crystal	symmetry	theory	energy offset between the first and second valence bands [eV]
Na4Ag2BiAs	Amm2	r2SCAN meta-GGA	0.12